DFT results

ωB97M-V//r2SCAN+rVV10 run on amorphous InGaZnO4 with an areal OH density of 6.9 groups/nm², reaction O-TiCl3* + H2O → O-TiCl2(OH)* + HCl (co-reactant's ligand exchange; following O-H* + TiCl4 → O-TiCl3* + HCl; the grafted Ti is bonded to one O and one OH of the surface), 1.16 nm² cell (remark: not checked against measurements; one patch of a glass that a learned potential made) finished: E_ads of the unreacted molecule (negative = bound) = -0.82 eV, E_rxn (separated products vs. separated reactants) = -0.03 eV, energy change from separated reactants to products still adsorbed on the surface = -0.38 eV, desorption energy of the gas-phase product = 0.35 eV